Calculated properties

formula & symmetry & case & theory & remark & result \\
\hline
amorphous In-Ga-Zn oxide (In:Ga:Zn = 2:3:1) & - & H atom (neighbours In at 1.82 Å (which has 4 O); nearest O at 2.60 and 2.68 Å; H at 2.24 Å) at an O vacancy holding two H (charge 0; as two H on metals; the missing O was bonded to 2 In and 2 Ga; nearest metals Ga at 2.2 Å, In at 2.3 Å, In at 2.4 Å, Ga at 2.5 Å and In at 3.4 Å) & HSE06 on r²SCAN geometries & such values missed their lab check, which had only other elements; a learned potential made the glass & ²H quadrupole coupling constant C_Q 0.048 MHz; η$_{Q}$ 0.11 \\
Os adatom on Rh(110) & - & - & PBEsol & functionals disagree on its spin & adatom–Rh bond length (shortest) at the most stable site 2.45 Å; vertical adatom height in the most favourable adsorption site, referenced to the clean surface's outermost atom 1.15 Å; Bader charge at the preferred adsorption site 0.04 e; Hirshfeld spin moment (absolute value) of the adsorbed atom at its global-minimum adsorption site 0.00 μ_B \\
amorphous mixed oxide of indium, gallium and zinc in the atomic proportions 1:3:6 & - & Ga atom (bonded to 4 O at 1.79 to 1.88 Å), pristine structure from quench run 7 & r²SCAN with semicore states & such values missed their lab check; a learned potential made the glass & ⁷¹Ga quadrupolar coupling constant C_Q -18.1 MHz \\
*AlH(CH$_{3}$)$_{2}$Cl + *RuCl(CO)$_{3}$ → *Al(CH$_{3}$)$_{2}$Cl + *RuHCl(CO)$_{3}$ on the mixed Al/Ru-terminated RuAl(110) surface & - & - & r²SCAN+rVV10//rev-vdW-DF2 & this method puts whole depositions too far uphill; the slab's lower magnetic state isn't used & reaction energy at infinite separation of the adsorbed species 0.08 eV \\
As dangling bond (backed by one As, one Ga and one In) with added NH$_{2}$ near the interface of Al$_{2}$O$_{3}$ on As-terminated In$_{0.5}$Ga$_{0.5}$As(001) & - & bottom As-terminated (001) In$_{0.5}$Ga$_{0.5}$As/Al$_{2}$O$_{3}$ interface #2, site 1.3 Å into In$_{0.5}$Ga$_{0.5}$As & r2SCAN & one site in one model; the site was built around H, so may be tight; a lower structure may be missing; the passivant also bonds to other atoms; its depth differs with its charge; not checked against measurements & binding energy (positive if bound) relative to a free NH$_{2}$ radical, Fermi level at the VBM of In$_{0.5}$Ga$_{0.5}$As 2.63 eV; binding energy of NH$_{2}$ relative to the free radical (positive = bound), Fermi energy at the In$_{0.5}$Ga$_{0.5}$As gap centre 2.53 eV; NH$_{2}$ binding energy (positive = bound), free-radical reference, Fermi level at the bottom of the In$_{0.5}$Ga$_{0.5}$As conduction band 2.44 eV \\
OH-terminated α-cristobalite SiO$_{2}$(101) with 4.9 OH nm⁻² as single silanols & - & reaction O-Zr(NEtMe)3* + H → O-Zr(NEtMe)2(NMeCHMe)* + H2 (hydrogen abstraction by a radical; following O-H* + Zr(NEtMe)4 → O-Zr(NEtMe)3* + HNEtMe; the grafted Zr is bonded to one O and one OH of the surface), cell area 1.63 nm² & r²SCAN+rVV10 & the saddle may be that of another motion; charges from the smooth valence density & Bader atomic charge on the reacting C centre at the saddle point 0.41 e \\
bare Ir(111) & - & band of the bend of CH bonded to two C and Co (mixed with the C-C stretch of CH bonded to two C and Co; the 4th highest in wavenumber of 6 such; 2 modes per cell) at the reacting site after the step CoCp(CO)2 → Co(C5H5)(CO)* + CO*, 1.0 nm² cell & r²SCAN+rVV10 & not checked against measurements; the product may have lower forms & I$_{IR}$ per cell (E ⊥ surface) 0.4 km/mol \\
Si$_{2}$Cl$_{6}$ on tetragonal MoSi$_{2}$(112), Si-terminated, precovered with C$_{6}$H$_{6}$ (1.8 nm⁻²) & - & supercell area of 1.65 nm² & RPBE//rev-vdW-DF2 & the same calculation in rev-vdW-DF2 missed its lab check on clean surfaces; the clean surface's cell may differ in width & adsorption energy difference from the bare surface (positive if weaker) 0.06 eV \\
hexagonal lanthana & P-3m1 & substitutional vanadium impurity at the La site, spin magnetic moments of 1 and 0 μB in charge states +3 and +2, respectively & HSE06 & the host also self-traps holes; from an extrapolated curve; such barriers missed their lab check, and real ones can be far lower & Marcus barrier height for hole trapping at the defect with charge +2 0.08 eV \\
o-hafnia & Pca2$_{1}$ & $\mathrm{O_{i}}$–$\mathrm{O_{i}}$, charge +1, spin 1/2, about C1 symmetry, nucleus: O with 1 O at 1.32 Å and 2 Hf at 2.15 to 2.18 Å, part of the defect and with the most spin & r²SCAN on HSE06 geometries & this charge is never the stable one; the electron may be partly the host's own; in a test radical the isotropic part was over 25% off the all-electron value & ¹⁷O A$_{iso}$ -64.4 MHz; anisotropic ¹⁷O hyperfine coupling constant b (A∥ = a + 2b) -83.3 MHz \\
gas-phase oxidative addition TaHCp2 + CH3OH → TaH2(CH3O)Cp2 & - & - & ωB97M-V//ωB97X-D3(BJ) & this method missed its lab check on activation energies; strong spin-orbit coupling is left out & enthalpy of activation at 298 K (singlet pathway, from separated reactants) 3.6 kJ mol⁻¹ \\
sapphire (aluminum oxide) & - & $\mathrm{Co_{i}}$, charge +1, spin 1, about S6 symmetry, nucleus: Co with 6 O at 2.05 Å and 2 Al at 2.18 Å, part of the defect and with the most spin & HSE06 & transition-metal guests' couplings missed their lab check; the orbital term is left out, and may be large & ⁵⁹Co isotropic hyperfine parameter a -189 MHz; anisotropic ⁵⁹Co hyperfine parameter b (A∥ = a + 2b) -22.9 MHz \\
niobium mononitride (NbN) & P-6m2 & Ag solute, chemical-potential range limited by precipitation of the pure elements or by vacancies forming spontaneously, without other compounds as competing phases & r2SCAN & this method missed its lab check & Q (V_Nb mechanism, equilibrium, Nb-rich, from the most stable site) 5.86 eV; Q (V_Nb mechanism, equilibrium, N-rich, from the most stable site) 3.20 eV \\
single S atom inserted into amorphous Ti$_{35}$Si$_{22}$N$_{43}$ & - & lowest-energy site, averaged over cells & r2SCAN & a most stable site has a host atom moved to another place, and a lower one may have been missed; a learned potential made the glass & d$_{NN}$ of S 2.43 Å; coordination number of S 4.7 \\
amorphous In-Ga-O with In:Ga = 2:1 & - & O atom (bonded to 1 In and 3 Ga; 3.66 Å from the defect) at interstitial H (charge -1; as a hydroxyl; nearest metals Ga at 2.3 Å, In at 2.4 Å, In at 2.5 Å, In at 2.7 Å and In at 2.8 Å) & LAK on r²SCAN geometries & such values missed their lab check; a learned potential made the glass; it may ionize in a larger cell; metals trap two of the electrons, and in HSE06 such forms are almost never as stable as charge +1 & ¹⁷O quadrupolar coupling constant C_Q -1.55 MHz \\
4H-silicon carbide & - & $\mathrm{B_{C}}$–$\mathrm{Cl_{C}}$, 4H polytype, charge -2, C1 symmetry, atom: the defect's B, with 4 Si as neighbours & r2SCAN & - & Einstein frequency along the stiffest axis (all other atoms fixed) 876 cm-1; single-atom vibrational frequency along the axis of intermediate stiffness with all other atoms frozen 817 cm-1; Einstein-oscillator wavenumber ν̃_E for one atom vibrating along its axis of smallest force constant in an otherwise rigid lattice 768 cm-1 \\
rutile TiO2 with 4 V for Ti and 1 Ti vacancy in 16 formula units & - & lowest arrangement found, stress-free, space group C2, the ideal rutile cell's axes a ≤ b & PBEsol & not checked against measurements & a-axis length 4.578 Å; b 4.578 Å; cell length c 2.925 Å; volume per formula unit 30.65 Å3; max. cell-angle deviation from 90° 0.2 degrees \\
Heusler AlAu$_{2}$Sc & - & - & PBEsol + Boltzmann transport & the same calculation in r2SCAN missed its lab check; the phonons aren't converged; the lattice has imaginary phonons at 295 K in one or more functionals & phonon contribution to the electrical resistivity at 295 K 39.1 uOhm cm; phonon contribution to the electrical resistivity at 373 K 48.7 uOhm cm \\
W(100) without adsorbates & - & one impact of a neutral 25 eV He atom, target at 0 K, bombarded at normal incidence, line of incidence 1.63 Å from W in the surface plane and 1.06 Å from W 1.5 Å beneath it, depth zero at the highest host atom, negative on the vacuum side & r²SCAN molecular dynamics & one trajectory, not a mean & shortest projectile–atom distance in the 379.9 fs snapshot 1.57 Å \\
perovskite BaTiO3 with 1 Na for Ba and 1 Nb for Ti in 8 formula units & - & one quasi-random cell, stress-free, space group R3m, pseudocubic axes a ≤ b ≤ c & PBEsol & not checked against measurements & a-axis length 3.987 Å; b 3.987 Å; cell length c 3.987 Å; volume per formula unit 63.37 Å3; average bond angle at the anions bridging octahedra 172.8 degrees; max. cell-angle deviation from 90° 0.1 degrees \\
rhodium silicide (RhSi) & Pnma & vacancy-assisted Cu migration, substitutional on the Rh site, paired with a Rh vacancy, b < a < c setting & optB86b-vdW on r²SCAN geometries & not checked against measurements; an upper bound; activation energies built on it missed their lab check & migration barrier E$_{m}$ (∥ [010]) 2.85 eV; upper bound on the migration barrier within the (001) plane 3.03 eV; upper-bound activation energy for migration in three dimensions 3.33 eV; highest transition-state energy among the impurity hops, referenced to the ground-state impurity–vacancy complex 1.97 eV \\
C interstitial defect in the vicinity of the nitrided SiO$_{2}$/4H-SiC{0001} polar-face interface & - & 5.6 Å into the amorphous SiO2 from interface 1, the Si face, (0001), of 4H-SiC against nitrided SiO2, bonded to 1 O + 1 Si at charge +2, bonded to 1 O + 2 Si at charge -1 & r2SCAN & one site in one model; one charge is only metastable; includes a wider rearrangement of the stack; the same calculation in HSE06 missed its lab check & (+1/0) charge transition level above the VBM of 4H-SiC -0.18 eV; (0/-1) charge transition level above the VBM of 4H-SiC 2.67 eV \\
wurtzite AlN & P63mc & Mn on Al's site, charge 0, spin 2, about C3v symmetry, nucleus: Al with 4 N at 1.89 to 1.92 Å, 4.93 Å from the atom with the most spin & r²SCAN on HSE06 geometries & - & ²⁷Al quadrupolar coupling constant 2.76 MHz; ∫(ρ↑ − ρ↓) dV over the atom's Voronoi cell 0.000 electrons \\
the aqueous cleavage of the Si-N bond of SiF3-NHSi(CH3)3 (a cluster model of SiCN) by water (helped by H3PO4) & - & 3 further explicit waters, etchant at 1 mol/L, associative path & PBE0-D3(BJ)/SMD//B3LYP-D4 & this method missed its lab check; ωB97M-V's Si-N barriers are far below those from measured etch rates & effective activation Gibbs energy at 25 °C (maximum rise above the lowest preceding minimum, reactants included) 56.6 kJ mol⁻¹; log10 of the per-bond transition state theory rate in s⁻¹ at 25 °C in 1 M etchant 2.9 \\